DFT results

orthorhombic SrGePN$_{3}$ (Pna2$_{1}$, no. 33) | DFT (r2SCAN) | density: 4.75 g/cm³ | energy above competing phases: 100 meV/atom | cohesive energy: 4.68 eV/atom
orthorhombic LaSc$_{2}$NbS$_{6}$ (Cmcm, no. 63) | r2SCAN+rVV10 | density: 3.76 g/cm³ | energy above competing phases: 79 meV/atom | cohesive energy: 5.83 eV/atom
Mg7Fe22O40 (Cm) | r2SCAN+U | density: 4.49 g/cm³ | energy above competing phases: 60 meV/atom
sulvanite-type Cu$_{3}$TaSe$_{4}$ | r2SCAN+rVV10 | density: 6.45 g/cm³ | energy above competing phases: -67 meV/atom | cohesive energy: 4.51 eV/atom
hexagonal FeInO$_{3}$ | r2SCAN+U | density: 6.14 g/cm³ | energy above competing phases: 11 meV/atom
trigonal ScAlNb$_{2}$N$_{4}$ (P-3m1, no. 164) | DFT (r2SCAN) | density: 6.43 g/cm³ | energy above competing phases: 65 meV/atom | cohesive energy: 6.57 eV/atom
cubic Co$_{2}$GaGe (Fm-3m, no. 225) | DFT (r2SCAN) | density: 9.17 g/cm³ | energy above competing phases: 87 meV/atom | cohesive energy: 4.10 eV/atom | states at Fermi level: 0.31 per eV per atom
MnFeO2 (C2/m) | r2SCAN+U | density: 5.59 g/cm³ | energy above competing phases: 37 meV/atom
trigonal Ca$_{2}$TiF$_{6}$ (P-3m1, no. 164) | DFT (r2SCAN) | density: 3.52 g/cm³ | energy above competing phases: 28 meV/atom | cohesive energy: 5.46 eV/atom
tetragonal Bi$_{2}$FeTe$_{5}$ (I4/mmm, no. 139) | r2SCAN+rVV10 | density: 7.48 g/cm³ | energy above competing phases: 198 meV/atom | cohesive energy: 2.83 eV/atom | states at Fermi level: 0.48 per eV per atom
tetragonal CoGa$_{5}$ (I4/mcm, no. 140) | DFT (r2SCAN) | density: 7.24 g/cm³ | cohesive energy: 3.26 eV/atom | states at Fermi level: 0.275 per eV per atom
orthorhombic CoPd$_{11}$Si$_{6}$ (Amm2, no. 38) | DFT (r2SCAN) | density: 9.24 g/cm³ | energy above competing phases: 41 meV/atom | cohesive energy: 4.94 eV/atom | states at Fermi level: 0.20 per eV per atom
trigonal FeNbTe$_{2}$ (P3m1, no. 156) | r2SCAN+rVV10 | density: 6.84 g/cm³ | energy above competing phases: 109 meV/atom | cohesive energy: 4.48 eV/atom | states at Fermi level: 0.18 per eV per atom
Sr5PtC2S2 (Cm) | DFT (r2SCAN) | density: 4.24 g/cm³ | cohesive energy: 4.79 eV/atom | states at Fermi level: 0.128 per eV per atom
MnMo2O4 (Fd-3m) | r2SCAN+U | density: 5.88 g/cm³ | energy above competing phases: -41 meV/atom
orthorhombic SrHfPtAu$_{2}$ (Pmma, no. 51) | DFT (r2SCAN) | density: 12.95 g/cm³ | energy above competing phases: 64 meV/atom | cohesive energy: 5.04 eV/atom | states at Fermi level: 0.42 per eV per atom